DFT results

According to r2SCAN, O at the asymmetric 82° grain boundary (-1 3 -2)/(-1 0 1) in C54 TiSi2 (lowest arrangement found, 4.97 solute atoms per nm², with a the shortest axis and c the longest) (remark: the solute changed the boundary's structure; a lower structure may exist) has a shortest oxygen-silicon distance of 1.68 Å, an average atoms-in-molecules (AIM) charge of the O solutes of -1.52 e and a mean Voronoi volume V_Vor per O impurity atom of 12.3 Å^3.